Simulation summary

1. LaCu3Ga2Rh2O12 in #201: HSE calculated band gap 1.24 eV